Computed values

Crystal	Space group	Functional	Result
hexagonal intermetallic MgZrAu2Ga2	P-6m2, hexagonal	r2SCAN	closest Au–Ga contact distance 2.56 Å; closest Zr–Ga contact distance 2.90 Å; closest Mg–Au contact distance 2.98 Å
Li3TaO4	Pmn21	r2SCAN	energy separation between the two highest valence bands 0.00 eV
triclinic C11H17N5S2	P-1, triclinic	r²SCAN+rVV10	⟨V_Bader⟩(C) 8.9 Å³; ⟨V_Bader⟩(H) 6.5 Å³; ⟨V_Bader⟩(N) 14.4 Å³; ⟨V_Bader⟩(S) 25.0 Å³
monoclinic Na3PaGe2Se6	C2/m, monoclinic	r²SCAN+rVV10	energy separation between the two highest valence bands 0.38 eV